compound	symmetry	system	functional	remark	result
WSi2	I4/mmm	(110) cleavage, C11b crystal, both fracture surfaces (W+Si)-terminated, layer spacing 2.27 Å at the cleavage plane	r²SCAN	-	rigid separation energy (at a rigid opening of 0.15 Å) 0.178 J/m²; rigid separation energy (at a rigid opening of 0.3 Å) 0.600 J/m²; rigid separation energy (at a rigid opening of 0.45 Å) 1.143 J/m²; rigid separation energy (at a rigid opening of 0.54 Å) 1.491 J/m²; rigid separation energy (at a rigid opening of 0.6 Å) 1.724 J/m²; rigid separation energy (at a rigid opening of 0.8 Å) 2.469 J/m²
Ge-Si oxidation reaction of Ge(SiH3)(OH)2-SiH3 (a molecular model of SiGe) with aqueous peroxyacetic acid	-	explicit solvation by 3 extra waters, 1 molar etchant, oxidation in more than one elementary step	ωB97M-V/SMD//B3LYP-D4	this method missed its lab check; ωB97M-V's barriers for Ge and SiGe are far above those from measured etch rates	gas-phase electronic part of the Gibbs energy barrier at 25 °C -7.6 kJ/mol; continuum solvation part of the Gibbs energy barrier at 25 °C 16.5 kJ/mol; zero-point part of the Gibbs energy barrier at 25 °C 6.8 kJ/mol; thermal enthalpy part of the Gibbs energy barrier at 25 °C -3.2 kJ/mol; entropic (-TΔS) part of the Gibbs energy barrier at 25 °C 61.8 kJ/mol
Mo(NH2)F2* → Mo(NH2)F* + F* on the Mo/N-terminated β-Mo2N(001) surface	-	-	harmonic transition-state theory on RPBE//rev-vdW-DF2	-	log10 of the forward rate constant in s⁻¹ (200 °C) 7.2; log10 of the forward rate constant in s⁻¹ (300 °C) 8.2; log10 of the forward rate constant in s⁻¹ (400 °C) 8.8; log10 of the backward rate constant in s⁻¹ (300 °C, per site at unit coverages) 8.2
Rh2As	Fm-3m	averaged over orientations, single crystal with fully diffuse surfaces	RPBE + a Boltzmann size-effect model	not checked against measurements; its bulk resistivity comes from a calculation that missed its lab check	thin-film resistivity at 295 K (5 nm thick) 14.1 μΩ cm; thin-film resistivity at 295 K (10 nm thick) 9.88 μΩ cm; thin-film resistivity at 295 K (20 nm thick) 7.48 μΩ cm; thin-film resistivity at 295 K (50 nm thick) 5.95 μΩ cm